DFT results

- solid Nb(NMe2)4Cl, molecular crystal, space group P21/c, Z = 4 in the primitive cell, hypothetical structure based on the Ta analogue: r²SCAN+rVV10//rev-vdW-DF2 (remark: the same calculation in rev-vdW-DF2 missed its lab check on differences between like compounds) static energy of sublimation ΔE_sub, phonons and molecular vibrations excluded 108.4 kJ/mol, sublimation enthalpy at 298 K from the static energy with a −2RT correction 103.4 kJ/mol
- CaIn [Pm-3m], r2SCAN structure: HSE06 hybrid DFT (remark: the lattice has imaginary phonons at 295 K in one or more functionals) specific Sharvin conductance, (001) plane 0.504 ×10¹⁵ S/m², specific Sharvin conductance, (110) plane 0.615 ×10¹⁵ S/m², specific Sharvin conductance, (111) plane 0.676 ×10¹⁵ S/m²
- the reaction Ru(CH3C(CH2)C(CH2)CH2)* → Ru* + CH3C(CH2)C(CH2)CH2* on Al-terminated RuAl(100): harmonic transition-state theory on r²SCAN+rVV10//rev-vdW-DF2 (remark: the same calculation in rev-vdW-DF2 missed its lab check on barriers; DFT didn't follow the whole path) log₁₀ of the forward rate constant kf (s⁻¹) at 200 °C -1.7, log₁₀ of the forward rate constant kf (s⁻¹) at 300 °C 1.0, log₁₀ of the forward rate constant kf (s⁻¹) at 400 °C 2.9, log10 of the backward rate constant in site⁻¹ s⁻¹ at 300 °C and unit coverages 8.8
- W at the (210)[001] Σ5 STGB of bcc Mo, substituted for Mo, areal solute concentration 1.13 atoms/nm²: r²SCAN + Landauer transport (remark: this method missed its lab check on pure metals' clean boundaries; the solute hardly binds there; the solute's site lies off the boundary plane; may not be converged) change in specific resistance relative to the clean grain boundary 0.005 fΩ m², areal resistance 0.951 fΩ m², mean electron reflectivity 53.5 %, G/A (Landauer) 0.5631 ×10¹⁵ S/m²